r2SCAN+rVV10 gives 1,2,4-triazole adsorbed on amorphous SiO2 with 4.1 Si-CH3 per nm² (coverage 0.69 per nm², intact) (remark: one small patch, and a learned potential made the glass) a net Bader charge of the adsorbate of 0.01 e and an adsorption-induced change in vacuum level, ΔE_vac of 0.27 eV. PBEsol on HSE06 geometries predicts that the complex formed by F at the C position and a C-site vacancy in 4H-silicon carbide [P6_3mc] (4H polytype, charge 0, spin 1/2, on the quasi-cubic site of C and the quasi-cubic site of C, about C1 symmetry, nucleus: F with 2 Si at 1.80 to 1.86 Å, part of the defect, 2.57 Å from the atom with the most spin) has a local spin population from Voronoi analysis of 0.091 electrons.